Calculated properties

Compound	Symmetry	System	Functional	Remark	Result	observed
Li<sub>3</sub>O<sub>2</sub>	No. 12	-	PET-MAD, harmonic, on a structure that the potential relaxed and DFT didn't	-	lowest Γ-point optical phonon frequency from a machine-learned potential (negative if imaginary) 150 cm⁻¹; highest zone-centre mode wavenumber from an ML force field neglecting LO/TO splitting 908 cm⁻¹; MLIP-predicted frequency of the softest cell-doubling mode (negative for an unstable mode) 96 cm⁻¹; MLIP minimum phonon frequency ω<sub>min</sub> (negative if imaginary, otherwise 0) 0 cm⁻¹; MLIP maximum phonon frequency 922 cm⁻¹; average vibrational frequency calculated with a machine-learned force field 439 cm⁻¹	-
Al<sub>9</sub>Mn<sub>3</sub>Nb	No. 194	-	r²SCAN	-	bulk modulus K 104 GPa	-
CrN	Pm-3m	-	r²SCAN	-	highest magnetic moment on any atom 1.02 μB; magnetization 0.15 T; modulus of the electron spin polarization P(E<sub>F</sub>) 21 %; energy of the lowest non-ferromagnetic order relative to the ferromagnetic state -6.2 meV per magnetic atom	CrN (orthorhombic, Pnma): ordered moment 2.4 μB (for Cr)
CuMgCrTe3	P-6c2	-	r2SCAN+rVV10	-	highest magnetic moment on any atom 3.18 μB; magnetization 0.00 T; energy of the lowest non-ferromagnetic order relative to the ferromagnetic state -4.8 meV per magnetic atom	-
MnGeO<sub>4</sub>	No. 51	-	r²SCAN	-	mean atomic volume 9 Å3/atom	-
NbInS<sub>4</sub>	No. 13	no spin	r2SCAN+rVV10	-	formation energy from the elements -0.8 eV per atom	-
PtGa	P63/mmc	-	r²SCAN	-	net magnetization 0.0 μB/atom	-
Mn<sub>2</sub>CaGeN<sub>4</sub>	No. 121	-	r²SCAN	the magnetic order is undecided	highest magnetic moment on any atom 3.10 μB; magnetization 0.00 T	-